r2SCAN predicts that a PbZrO4(010) slab (P2/c, No. 13) has an IP of 7.2 eV. r2SCAN gives HfTi2TaNbC4N (Imm2) a crystal density of 9.26 g/cm^3, a ΔE vs. competing phases of 16 meV atom⁻¹, an atomisation energy per atom of 7.63 eV per atom and a DOS at the Fermi level of 0.29 per eV per atom.